DFT (r2SCAN) gives the Ga–C complex (Ga_i–C_O) in β-gallium sesquioxide [C2/m] (charge +1, at a 3-fold site of O and a 4-fold site of Ga, C1 but nearly Cs symmetry) a mean distance from C to 2 Ga neighbours (for the defect's C) of 1.850 Å and a net spin moment of 0 μB.
RPBE at r²SCAN's lattice gives a C-for-As substitution (C_As) in CuAu-type GaInAs2 (In and Ga in alternate (001) planes (the real alloy is mostly random), charge -1, C2v symmetry) a mean distance from C to 2 Ga neighbours (for the defect's C, 64-site cell, one k-point) of 2.043 Å.